Computed values

Q: What does GGA-PBEsol give for Pt₃Zn₇ intermetallic (space group Amm2, No. 38)?
A: The DOS near E_F (about ±0.2 eV) is 0.258 states/eV per atom.

Q: What does AM05 give for ordered ZnS₀.₂₅Se₀.₂₅Te₀.₅ (space group C2/m, No. 12)?
A: The DOS near E_F (about ±0.2 eV) is 0.245 states/eV per atom.

Task: estimate the optB88-vdW result for titanium indium oxide (Ti₆In₂O) (space group P3̄m1, No. 164) (initial structure: C2/m).
Answer: DOS near E_F (about ±0.2 eV) 1.110 states/eV per atom and total-energy difference E − E_P3̄m1 0.00 meV/atom

Q: What does MS-PBEl give for TaNb₃Mo₃Al intermetallic (space group R3, No. 146)?
A: The DOS near E_F (about ±0.2 eV) is 0.605 states/eV per atom.

Q: What does r²SCAN give for niobium boride (NbB₃) (space group R3̄m, No. 166)?
A: The DOS near E_F (about ±0.2 eV) is 0.089 states/eV per atom.

Task: estimate the GAM result for B2 PdIn (under biaxial strain of +3.6% in the (110) plane, other dimensions fixed).
Answer: DOS near E_F (about ±0.2 eV) 0.383 states/eV per atom, average Fermi velocity 9.398 10⁵ m/s, E_strained − E_unstrained 31.61 meV/atom and half-trace of the in-plane stress tensor (compression negative) 7.217 GPa

Q: What does DFT-LDA give for Mg₃RuAu₂ intermetallic (space group P4/mmm, No. 123)?
A: The DOS near E_F (about ±0.2 eV) is 0.564 states/eV per atom.

Q: What does WC give for tantalum niobium indium carbide (TaNbInC) (space group P3̄m1, No. 164)?
A: The DOS near E_F (about ±0.2 eV) is 0.422 states/eV per atom.

Q: What does GGA-PBEsol give for TiAl₃ (titanium trialuminide) (space group Fm3̄m, No. 225)?
A: The DOS near E_F (about ±0.2 eV) is 1.050 states/eV per atom and the average Fermi velocity is 3.158 10⁵ m/s.

Task: estimate the HSE result for B2 IrAl (space group Pm3̄m, No. 221).
Answer: DOS near E_F (about ±0.2 eV) 0.135 states/eV per atom, Voigt–Reuss–Hill shear modulus 126.6 GPa, E_Hill 326.4 GPa, stiffness matrix element C11 393.7 GPa, stiffness matrix element C12 190.4 GPa and stiffness matrix element C44 146.6 GPa

Task: estimate the GGA-PBEsol result for IrCuZn6 (space group Pmm2).
Answer: DOS near E_F (about ±0.2 eV) 0.293 states/eV per atom, Voigt–Reuss–Hill shear modulus 52.86 GPa, E_Hill 140.5 GPa, Poisson's ratio (Voigt–Reuss–Hill average) 0.329, longitudinal sound velocity v_l (polycrystalline) 4.525 km s⁻¹ and S-wave velocity of the polycrystalline material 2.284 km s⁻¹

Q: What does HISS give for Pt₃Fe₂Ni₂ intermetallic (space group Imm2, No. 44) (under 15 GPa)?
A: The DOS near E_F (about ±0.2 eV) is 0.266 states/eV per atom, the degree of spin polarisation around E_F is -20.82 % and the largest on-site spin moment is 3.346 μB.